DFT results

We ran PBEsol on B8 BaO (-1% isotropic strain within the (10-10) plane) (remark: doubtful: two programs disagree under PBEsol) and found that its reciprocal of the direction-averaged inverse hole effective mass is 0.767 m_e.

We ran r2SCAN+rVV10 on monoclinic SrMnCl₄ [#10] (remark: doubtful) and found that its reciprocal of the direction-averaged inverse hole effective mass is 1.867 m_e.

We ran WC on CdCr2TiO6 [R3] and found that its reciprocal of the direction-averaged inverse hole effective mass is 1.988 m_e and its largest on-site spin moment is 2.563 Bohr magnetons.

When orthorhombic InGaSSe [#31] (-2% isotropic strain within the (001) plane) is calculated with LDA (remark: doubtful: it relaxed to a cell whose proportions differ from the given one's by over 8%), the reciprocal of the direction-averaged inverse hole effective mass is 0.297 m_e, the strain energy is 4.296 meV per atom and the direction-averaged in-plane stress σip (positive for tension) is -1.627 GPa.

We ran optPBE-vdW on monoclinic MgSn₅Se₆ [#12] (remark: doubtful: the gap is so narrow that the bands may be inverted) and found that its reciprocal of the direction-averaged inverse hole effective mass is 0.165 m_e.

When rhombohedral SiGe₄ [#166] is calculated with r²SCAN, the reciprocal of the direction-averaged inverse hole effective mass is 0.081 m_e.

When monoclinic Mg₂TaN₃ [#12] is calculated with r²SCAN, the reciprocal of the direction-averaged inverse hole effective mass is 0.518 m_e.

When orthorhombic GeSi₂O₆ [#21] (+1.6% isotropic strain within the (001) plane) is calculated with mBJ (remark: doubtful), the reciprocal of the direction-averaged inverse hole effective mass is 4.118 m_e.